First-principles data

Within r²SCAN, a neutral C vacancy (site 2 of 2) in Nb4CP3 [P3m1] (48-atom cell, from the pure elements) is found to have a defect formation energy of 2.05 eV.

A neutral S vacancy (3-fold site) in a sheet of TiS3 (32-atom cell) was studied in HSE06, where its computed widest gap near the Fermi level equals 1.270 eV and its computed gap between filled and empty levels equals 1.270 eV.